First-principles data

| crystal | symmetry | system | functional | remark | result |
|---|---|---|---|---|---|
| 4H-silicon carbide | - | defect pair of a missing C atom and S on the C site, 4H polytype, charge +1, spin 1/2, on the hexagonal site of C and the quasi-cubic site of C, about Cs symmetry, nucleus: Si with 3 C at 1.88 to 1.91 Å, with the most spin, mean of 2 alike | HSE06 hybrid DFT | - | spin-up minus spin-down electron count in the atom's Voronoi cell 0.225 electrons; site-projected net spin of s character (PAW sphere) 0.025 electrons; spin-up minus spin-down p occupation in the atom's PAW sphere 0.086 electrons; d-projected spin magnetization within the atom's PAW sphere 0.006 electrons |
| diamond cubic Si | Fd-3m | Au on Si's site next to S on Si's site, charge 0, spin 1/2, about Cs symmetry, nucleus: Si with 4 Si at 2.36 to 2.37 Å, 3.8 Å from the atom with the most spin, mean of 2 alike | r2SCAN on HSE06 geometries | - | spin-up minus spin-down electron count in the atom's Voronoi cell 0.042 electrons |
| o-hafnia | Pca2₁, #29 | defect pair of La on the Hf site and F on the O site, charge -1, spin 1/2, on the O site with 3 Hf at a mean 2.10 Å, about C1 symmetry, nucleus: Hf with 6 O at 2.07 to 2.40 Å and 1 F at 2.15 Å, with the most spin | r2SCAN on HSE06 geometries | this charge is never the stable one; the electron may be partly the host's own | spin-up minus spin-down electron count in the atom's Voronoi cell 0.269 electrons |